Computed values

| formula | system | theory | remark | ε(+1/-1) − E_VBM, a-Al2SiO5 [eV] | conduction band minimum of amorphous Al2SiO5 minus the (+1/-1) charge transition level [eV] |
|---|---|---|---|---|---|
| interstitial H atom near the interface of Al2SiO5 with GaN(0001) | 2.8 Å into the amorphous Al2SiO5 from interface 2, the N face, (000-1), of GaN against Al2SiO5, bonded to 1 O at charge +1, bonded to 1 Al at charge -1 | HSE06 hybrid DFT | one site in one model; one charge is only metastable; its depth differs with its charge; this method missed its lab check | 4.47 | 1.25 |